DFT results

| formula | space group | theory | remark | result |
|---|---|---|---|---|
| Sr2Se3 (strontium selenide) | P-1 | PBEsol | doubtful | hole mass (harmonic mean over directions) 0.927 m_e |
| As1 Ga1 In4 P4 | I-4m2 | r²SCAN | - | hole mass (harmonic mean over directions) 0.155 m_e; shear modulus (Hill average) 36.46 GPa; Young's modulus (Hill average) 93.02 GPa; elastic constant C11 125.0 GPa; elastic constant C12 28.48 GPa |
| As1 B1 Ga1 P1 | Pmm2 | HLE16 | - | hole mass (harmonic mean over directions) 0.252 m_e |
| As2 S2 Se1 | R-3m | rev-vdW-DF2 | - | hole mass (harmonic mean over directions) 0.375 m_e; shear modulus (Hill average) 27.22 GPa; Young's modulus (Hill average) 66.77 GPa; elastic constant C11 115.6 GPa; elastic constant C12 33.22 GPa |